First-principles data

formula & symmetry & method & result \\
\hline
Pd2Ag & C2/m & r²SCAN & states at the Fermi level per eV per atom of its element (Pd 4d) 1.24; states at the Fermi level per eV per atom of its element (Ag 4d) 0.087 \\
CaLa$_{5}$Te$_{8}$ & I$\bar{4}$ & r2SCAN+rVV10 & mean Bader basin volume (Ca) 15.0 Å³; mean Bader basin volume (La) 23.2 Å³; mean Bader basin volume (Te) 39.8 Å³ \\
InLi$_{4}$O$_{6}$Os & C2 & r²SCAN & electrons per atom (filled shells, In 5s) 0.5; band centre from the valence band top (filled shells, In 5s) -5.83 eV; electrons per atom (filled shells, In 5p) 0.7; band centre from the valence band top (filled shells, In 5p) -4.64 eV; electrons per atom (filled shells, Os 5d) 5.3; band centre from the valence band top (filled shells, Os 5d) -4.23 eV \\
Cu$_{3}$NiSb$_{4}$Sr$_{2}$ & P$\bar{4}$m2 & r²SCAN & permittivity at 633 nm (ε1) 3.5; permittivity at 633 nm (ε2) 6.0 \\